Calculated properties

Q: What does G0W0@ωB97X-D3(BJ)//ωB97X-D3(BJ) give for gaseous ClO (name: chlorine monoxide) (remark: not checked against measurements)?
A: The binding energy of occupied level 1 (counted from the highest, with levels of like energy grouped) is 11.0 eV, the binding energy of occupied level 2 (counted from the highest, with levels of like energy grouped) is 11.5 eV, the binding energy of occupied level 3 (counted from the highest, with levels of like energy grouped) is 12.4 eV, the binding energy of occupied level 4 (counted from the highest, with levels of like energy grouped) is 14.6 eV, the binding energy of occupied level 5 (counted from the highest, with levels of like energy grouped) is 15.6 eV and the binding energy of occupied level 6 (counted from the highest, with levels of like energy grouped) is 15.9 eV.

Task: estimate the G0W0@ωB97X-D3(BJ)//ωB97X-D3(BJ) result for gaseous ZrOI2 (name: diiodooxozirconium) (remark: not checked against measurements).
Answer: binding energy of occupied level 1 (counted from the highest, with levels of like energy grouped) 10.1 eV, binding energy of occupied level 2 (counted from the highest, with levels of like energy grouped) 10.4 eV, binding energy of occupied level 3 (counted from the highest, with levels of like energy grouped) 10.7 eV, binding energy of occupied level 4 (counted from the highest, with levels of like energy grouped) 11.6 eV, binding energy of occupied level 5 (counted from the highest, with levels of like energy grouped) 12.3 eV and binding energy of occupied level 6 (counted from the highest, with levels of like energy grouped) 12.5 eV

Task: estimate the G0W0@ωB97X-D3(BJ)//ωB97X-D3(BJ) result for gaseous W(CO)5(thf) (name: pentacarbonyl(tetrahydrofuran)tungsten) (remark: not checked against measurements).
Answer: binding energy of occupied level 1 (counted from the highest, with levels of like energy grouped) 7.2 eV, binding energy of occupied level 2 (counted from the highest, with levels of like energy grouped) 7.7 eV, binding energy of occupied level 3 (counted from the highest, with levels of like energy grouped) 11.4 eV, binding energy of occupied level 4 (counted from the highest, with levels of like energy grouped) 13.0 eV, binding energy of occupied level 5 (counted from the highest, with levels of like energy grouped) 13.2 eV and binding energy of occupied level 6 (counted from the highest, with levels of like energy grouped) 13.4 eV

Q: What does G0W0@ωB97X-D3(BJ)//ωB97X-D3(BJ) give for gaseous MoO2(OEt) (name: ethoxodioxomolybdenum) (remark: not checked against measurements)?
A: The binding energy of occupied level 1 (counted from the highest, with levels of like energy grouped) is 9.0 eV, the binding energy of occupied level 2 (counted from the highest, with levels of like energy grouped) is 11.2 eV, the binding energy of occupied level 3 (counted from the highest, with levels of like energy grouped) is 11.5 eV, the binding energy of occupied level 4 (counted from the highest, with levels of like energy grouped) is 12.2 eV, the binding energy of occupied level 5 (counted from the highest, with levels of like energy grouped) is 12.5 eV and the binding energy of occupied level 6 (counted from the highest, with levels of like energy grouped) is 12.8 eV.

Q: What does G0W0@ωB97X-D3(BJ)//ωB97X-D3(BJ) give for gaseous benzotriazole?
A: The binding energy of occupied level 1 (counted from the highest, with levels of like energy grouped) is 9.0 eV, the binding energy of occupied level 2 (counted from the highest, with levels of like energy grouped) is 9.3 eV, the binding energy of occupied level 3 (counted from the highest, with levels of like energy grouped) is 10.3 eV, the binding energy of occupied level 4 (counted from the highest, with levels of like energy grouped) is 11.5 eV, the binding energy of occupied level 5 (counted from the highest, with levels of like energy grouped) is 12.2 eV and the binding energy of occupied level 6 (counted from the highest, with levels of like energy grouped) is 12.6 eV.

Task: estimate the G0W0@ωB97X-D3(BJ)//ωB97X-D3(BJ) result for gaseous SiF(OH)3 (name: fluorotrihydroxysilane).
Answer: binding energy of occupied level 1 (counted from the highest, with levels of like energy grouped) 12.6 eV, binding energy of occupied level 2 (counted from the highest, with levels of like energy grouped) 13.0 eV, binding energy of occupied level 3 (counted from the highest, with levels of like energy grouped) 13.5 eV, binding energy of occupied level 4 (counted from the highest, with levels of like energy grouped) 14.1 eV, binding energy of occupied level 5 (counted from the highest, with levels of like energy grouped) 14.7 eV and binding energy of occupied level 6 (counted from the highest, with levels of like energy grouped) 15.8 eV

Task: estimate the G0W0@ωB97X-D3(BJ)//ωB97X-D3(BJ) result for gaseous Ti(SMe)4 (name: tetrakis(methanethiolato)titanium) (remark: not checked against measurements).
Answer: binding energy of occupied level 1 (counted from the highest, with levels of like energy grouped) 8.9 eV, binding energy of occupied level 2 (counted from the highest, with levels of like energy grouped) 9.4 eV, binding energy of occupied level 3 (counted from the highest, with levels of like energy grouped) 10.0 eV, binding energy of occupied level 4 (counted from the highest, with levels of like energy grouped) 10.2 eV, binding energy of occupied level 5 (counted from the highest, with levels of like energy grouped) 10.3 eV and binding energy of occupied level 6 (counted from the highest, with levels of like energy grouped) 12.5 eV

Q: What does G0W0@ωB97X-D3(BJ)//ωB97X-D3(BJ) give for gaseous PhNHMe (name: N-methylaniline)?
A: The binding energy of occupied level 1 (counted from the highest, with levels of like energy grouped) is 7.7 eV, the binding energy of occupied level 2 (counted from the highest, with levels of like energy grouped) is 9.0 eV, the binding energy of occupied level 3 (counted from the highest, with levels of like energy grouped) is 10.6 eV, the binding energy of occupied level 4 (counted from the highest, with levels of like energy grouped) is 12.0 eV, the binding energy of occupied level 5 (counted from the highest, with levels of like energy grouped) is 12.5 eV and the binding energy of occupied level 6 (counted from the highest, with levels of like energy grouped) is 12.7 eV.

Q: What does G0W0@ωB97X-D3(BJ)//ωB97X-D3(BJ) give for gaseous AsH(OH) (name: hydrido(hydroxo)arsenic) (remark: not checked against measurements)?
A: The binding energy of occupied level 1 (counted from the highest, with levels of like energy grouped) is 8.4 eV, the binding energy of occupied level 2 (counted from the highest, with levels of like energy grouped) is 10.7 eV, the binding energy of occupied level 3 (counted from the highest, with levels of like energy grouped) is 11.2 eV, the binding energy of occupied level 4 (counted from the highest, with levels of like energy grouped) is 12.3 eV, the binding energy of occupied level 5 (counted from the highest, with levels of like energy grouped) is 13.2 eV and the binding energy of occupied level 6 (counted from the highest, with levels of like energy grouped) is 13.9 eV.

Q: What does G0W0@ωB97X-D3(BJ)//ωB97X-D3(BJ) give for gaseous NiF(iPr-amd) (name: (N,N'-diisopropylacetamidinato)fluoronickel) (remark: not checked against measurements)?
A: The binding energy of occupied level 1 (counted from the highest, with levels of like energy grouped) is 8.1 eV, the binding energy of occupied level 2 (counted from the highest, with levels of like energy grouped) is 9.4 eV, the binding energy of occupied level 3 (counted from the highest, with levels of like energy grouped) is 10.3 eV, the binding energy of occupied level 4 (counted from the highest, with levels of like energy grouped) is 10.6 eV, the binding energy of occupied level 5 (counted from the highest, with levels of like energy grouped) is 10.7 eV and the binding energy of occupied level 6 (counted from the highest, with levels of like energy grouped) is 10.9 eV.

Q: What does G0W0@ωB97X-D3(BJ)//ωB97X-D3(BJ) give for gaseous Zr(NH2) (name: amidozirconium) (remark: not checked against measurements; a ground state's spin is unsure)?
A: The binding energy of occupied level 1 (counted from the highest, with levels of like energy grouped) is 5.9 eV, the binding energy of occupied level 2 (counted from the highest, with levels of like energy grouped) is 6.4 eV, the binding energy of occupied level 3 (counted from the highest, with levels of like energy grouped) is 6.9 eV, the binding energy of occupied level 4 (counted from the highest, with levels of like energy grouped) is 10.3 eV, the binding energy of occupied level 5 (counted from the highest, with levels of like energy grouped) is 13.3 eV and the binding energy of occupied level 6 (counted from the highest, with levels of like energy grouped) is 16.6 eV.

Q: What does G0W0@ωB97X-D3(BJ)//ωB97X-D3(BJ) give for gaseous SnMe(OH)3 (name: trihydroxo(methyl)tin)?
A: The binding energy of occupied level 1 (counted from the highest, with levels of like energy grouped) is 11.1 eV.

Q: What does G0W0@ωB97X-D3(BJ)//ωB97X-D3(BJ) give for gaseous Ga(NMe2)3 (name: tris(dimethylamido)gallium)?
A: The binding energy of occupied level 1 (counted from the highest, with levels of like energy grouped) is 7.9 eV.

Task: estimate the G0W0@ωB97X-D3(BJ)//ωB97X-D3(BJ) result for gaseous Sn(NH2)4 (name: tetraamidotin).
Answer: binding energy of occupied level 1 (counted from the highest, with levels of like energy grouped) 9.4 eV

Task: estimate the G0W0@ωB97X-D3(BJ)//ωB97X-D3(BJ) result for gaseous RhH(CO)4 (name: tetracarbonylhydridorhodium) (remark: not checked against measurements).
Answer: binding energy of occupied level 1 (counted from the highest, with levels of like energy grouped) 8.9 eV, binding energy of occupied level 2 (counted from the highest, with levels of like energy grouped) 10.7 eV, binding energy of occupied level 3 (counted from the highest, with levels of like energy grouped) 11.7 eV, binding energy of occupied level 4 (counted from the highest, with levels of like energy grouped) 15.6 eV, binding energy of occupied level 5 (counted from the highest, with levels of like energy grouped) 16.1 eV and binding energy of occupied level 6 (counted from the highest, with levels of like energy grouped) 16.2 eV

Task: estimate the G0W0@ωB97X-D3(BJ)//ωB97X-D3(BJ) result for gaseous Rh(PH3) (name: (phosphine)rhodium) (remark: not checked against measurements).
Answer: binding energy of occupied level 1 (counted from the highest, with levels of like energy grouped) 6.6 eV, binding energy of occupied level 2 (counted from the highest, with levels of like energy grouped) 7.3 eV, binding energy of occupied level 3 (counted from the highest, with levels of like energy grouped) 7.8 eV, binding energy of occupied level 4 (counted from the highest, with levels of like energy grouped) 8.3 eV, binding energy of occupied level 5 (counted from the highest, with levels of like energy grouped) 8.9 eV and binding energy of occupied level 6 (counted from the highest, with levels of like energy grouped) 11.8 eV

Q: What does G0W0@ωB97X-D3(BJ)//ωB97X-D3(BJ) give for gaseous Co(CO)2(NO) (name: dicarbonyl(nitrosyl)cobalt) (remark: not checked against measurements; spin-contaminated)?
A: The binding energy of occupied level 1 (counted from the highest, with levels of like energy grouped) is 8.1 eV, the binding energy of occupied level 2 (counted from the highest, with levels of like energy grouped) is 8.3 eV, the binding energy of occupied level 3 (counted from the highest, with levels of like energy grouped) is 8.5 eV, the binding energy of occupied level 4 (counted from the highest, with levels of like energy grouped) is 8.8 eV, the binding energy of occupied level 5 (counted from the highest, with levels of like energy grouped) is 9.1 eV and the binding energy of occupied level 6 (counted from the highest, with levels of like energy grouped) is 9.3 eV.

Task: estimate the G0W0@ωB97X-D3(BJ)//ωB97X-D3(BJ) result for gaseous Al(OiPr) (name: isopropoxoaluminium).
Answer: binding energy of occupied level 1 (counted from the highest, with levels of like energy grouped) 8.8 eV

Task: estimate the G0W0@ωB97X-D3(BJ)//ωB97X-D3(BJ) result for gaseous SnFCl3 (name: trichlorofluorotin).
Answer: binding energy of occupied level 1 (counted from the highest, with levels of like energy grouped) 12.7 eV

Q: What does G0W0@ωB97X-D3(BJ)//ωB97X-D3(BJ) give for gaseous SeCl(OMe) (name: chloro(methoxo)selenium)?
A: The binding energy of occupied level 1 (counted from the highest, with levels of like energy grouped) is 9.1 eV, the binding energy of occupied level 2 (counted from the highest, with levels of like energy grouped) is 11.4 eV, the binding energy of occupied level 3 (counted from the highest, with levels of like energy grouped) is 11.8 eV, the binding energy of occupied level 4 (counted from the highest, with levels of like energy grouped) is 12.5 eV, the binding energy of occupied level 5 (counted from the highest, with levels of like energy grouped) is 13.0 eV and the binding energy of occupied level 6 (counted from the highest, with levels of like energy grouped) is 13.8 eV.

Q: What does G0W0@ωB97X-D3(BJ)//ωB97X-D3(BJ) give for gaseous TaOF2 (name: difluorooxotantalum) (remark: not checked against measurements)?
A: The binding energy of occupied level 1 (counted from the highest, with levels of like energy grouped) is 9.4 eV, the binding energy of occupied level 2 (counted from the highest, with levels of like energy grouped) is 12.5 eV, the binding energy of occupied level 3 (counted from the highest, with levels of like energy grouped) is 12.9 eV, the binding energy of occupied level 4 (counted from the highest, with levels of like energy grouped) is 12.9 eV, the binding energy of occupied level 5 (counted from the highest, with levels of like energy grouped) is 15.7 eV and the binding energy of occupied level 6 (counted from the highest, with levels of like energy grouped) is 16.0 eV.

Q: What does G0W0@ωB97X-D3(BJ)//ωB97X-D3(BJ) give for gaseous MoBr(CO)4 (name: bromotetracarbonylmolybdenum) (remark: not checked against measurements)?
A: The binding energy of occupied level 1 (counted from the highest, with levels of like energy grouped) is 8.2 eV, the binding energy of occupied level 2 (counted from the highest, with levels of like energy grouped) is 8.5 eV, the binding energy of occupied level 3 (counted from the highest, with levels of like energy grouped) is 8.6 eV, the binding energy of occupied level 4 (counted from the highest, with levels of like energy grouped) is 8.7 eV, the binding energy of occupied level 5 (counted from the highest, with levels of like energy grouped) is 8.9 eV and the binding energy of occupied level 6 (counted from the highest, with levels of like energy grouped) is 10.4 eV.

Task: estimate the G0W0@ωB97X-D3(BJ)//ωB97X-D3(BJ) result for gaseous CoCl2 (name: cobalt dichloride) (remark: not checked against measurements).
Answer: binding energy of occupied level 1 (counted from the highest, with levels of like energy grouped) 11.2 eV, binding energy of occupied level 2 (counted from the highest, with levels of like energy grouped) 11.8 eV, binding energy of occupied level 3 (counted from the highest, with levels of like energy grouped) 12.0 eV, binding energy of occupied level 4 (counted from the highest, with levels of like energy grouped) 12.3 eV, binding energy of occupied level 5 (counted from the highest, with levels of like energy grouped) 12.4 eV and binding energy of occupied level 6 (counted from the highest, with levels of like energy grouped) 12.5 eV

Q: What does G0W0@ωB97X-D3(BJ)//ωB97X-D3(BJ) give for gaseous WCl5(NHMe2) (name: pentachloro(dimethylamine)tungsten) (remark: not checked against measurements)?
A: The binding energy of occupied level 1 (counted from the highest, with levels of like energy grouped) is 8.3 eV, the binding energy of occupied level 2 (counted from the highest, with levels of like energy grouped) is 10.6 eV, the binding energy of occupied level 3 (counted from the highest, with levels of like energy grouped) is 11.0 eV, the binding energy of occupied level 4 (counted from the highest, with levels of like energy grouped) is 11.3 eV, the binding energy of occupied level 5 (counted from the highest, with levels of like energy grouped) is 11.4 eV and the binding energy of occupied level 6 (counted from the highest, with levels of like energy grouped) is 11.5 eV.

Task: estimate the G0W0@ωB97X-D3(BJ)//ωB97X-D3(BJ) result for gaseous AgI (name: silver monoiodide) (remark: not checked against measurements).
Answer: binding energy of occupied level 1 (counted from the highest, with levels of like energy grouped) 8.8 eV, binding energy of occupied level 2 (counted from the highest, with levels of like energy grouped) 9.7 eV, binding energy of occupied level 3 (counted from the highest, with levels of like energy grouped) 13.4 eV, binding energy of occupied level 4 (counted from the highest, with levels of like energy grouped) 13.6 eV and binding energy of occupied level 5 (counted from the highest, with levels of like energy grouped) 19.8 eV

Task: estimate the G0W0@ωB97X-D3(BJ)//ωB97X-D3(BJ) result for gaseous SiEt3Cl (name: chlorotriethylsilane).
Answer: binding energy of occupied level 1 (counted from the highest, with levels of like energy grouped) 10.3 eV, binding energy of occupied level 2 (counted from the highest, with levels of like energy grouped) 11.8 eV, binding energy of occupied level 3 (counted from the highest, with levels of like energy grouped) 12.0 eV, binding energy of occupied level 4 (counted from the highest, with levels of like energy grouped) 12.6 eV, binding energy of occupied level 5 (counted from the highest, with levels of like energy grouped) 12.9 eV and binding energy of occupied level 6 (counted from the highest, with levels of like energy grouped) 12.9 eV

Q: What does G0W0@ωB97X-D3(BJ)//ωB97X-D3(BJ) give for gaseous TeBr3 (name: tellurium tribromide) (remark: not checked against measurements)?
A: The binding energy of occupied level 1 (counted from the highest, with levels of like energy grouped) is 8.8 eV, the binding energy of occupied level 2 (counted from the highest, with levels of like energy grouped) is 9.9 eV, the binding energy of occupied level 3 (counted from the highest, with levels of like energy grouped) is 10.2 eV, the binding energy of occupied level 4 (counted from the highest, with levels of like energy grouped) is 10.5 eV, the binding energy of occupied level 5 (counted from the highest, with levels of like energy grouped) is 10.7 eV and the binding energy of occupied level 6 (counted from the highest, with levels of like energy grouped) is 10.9 eV.

Q: What does G0W0@ωB97X-D3(BJ)//ωB97X-D3(BJ) give for gaseous TaCl4Br (name: bromotetrachlorotantalum) (remark: not checked against measurements)?
A: The binding energy of occupied level 1 (counted from the highest, with levels of like energy grouped) is 10.9 eV, the binding energy of occupied level 2 (counted from the highest, with levels of like energy grouped) is 11.4 eV, the binding energy of occupied level 3 (counted from the highest, with levels of like energy grouped) is 11.5 eV, the binding energy of occupied level 4 (counted from the highest, with levels of like energy grouped) is 11.7 eV, the binding energy of occupied level 5 (counted from the highest, with levels of like energy grouped) is 12.0 eV and the binding energy of occupied level 6 (counted from the highest, with levels of like energy grouped) is 13.0 eV.

Q: What does G0W0@ωB97X-D3(BJ)//ωB97X-D3(BJ) give for gaseous Rh(Me-amd)(cod) (name: (1,5-cyclooctadiene)(N,N'-dimethylacetamidinato)rhodium) (remark: not checked against measurements)?
A: The binding energy of occupied level 1 (counted from the highest, with levels of like energy grouped) is 7.0 eV, the binding energy of occupied level 2 (counted from the highest, with levels of like energy grouped) is 7.2 eV, the binding energy of occupied level 3 (counted from the highest, with levels of like energy grouped) is 7.8 eV, the binding energy of occupied level 4 (counted from the highest, with levels of like energy grouped) is 7.8 eV, the binding energy of occupied level 5 (counted from the highest, with levels of like energy grouped) is 8.6 eV and the binding energy of occupied level 6 (counted from the highest, with levels of like energy grouped) is 9.1 eV.

Q: What does G0W0@ωB97X-D3(BJ)//ωB97X-D3(BJ) give for gaseous GeMeBr2 (name: dibromo(methyl)germanium) (remark: not checked against measurements)?
A: The binding energy of occupied level 1 (counted from the highest, with levels of like energy grouped) is 8.7 eV, the binding energy of occupied level 2 (counted from the highest, with levels of like energy grouped) is 10.6 eV, the binding energy of occupied level 3 (counted from the highest, with levels of like energy grouped) is 10.9 eV, the binding energy of occupied level 4 (counted from the highest, with levels of like energy grouped) is 11.3 eV, the binding energy of occupied level 5 (counted from the highest, with levels of like energy grouped) is 11.7 eV and the binding energy of occupied level 6 (counted from the highest, with levels of like energy grouped) is 12.3 eV.

Q: What does G0W0@ωB97X-D3(BJ)//ωB97X-D3(BJ) give for gaseous SiH(NCO) (name: hydrido(isocyanato)silicon)?
A: The binding energy of occupied level 1 (counted from the highest, with levels of like energy grouped) is 9.3 eV, the binding energy of occupied level 2 (counted from the highest, with levels of like energy grouped) is 12.0 eV, the binding energy of occupied level 3 (counted from the highest, with levels of like energy grouped) is 12.4 eV, the binding energy of occupied level 4 (counted from the highest, with levels of like energy grouped) is 14.3 eV, the binding energy of occupied level 5 (counted from the highest, with levels of like energy grouped) is 16.3 eV and the binding energy of occupied level 6 (counted from the highest, with levels of like energy grouped) is 17.7 eV.

Q: What does G0W0@ωB97X-D3(BJ)//ωB97X-D3(BJ) give for gaseous SnCl(OMe) (name: chloro(methoxo)tin)?
A: The binding energy of occupied level 1 (counted from the highest, with levels of like energy grouped) is 10.1 eV.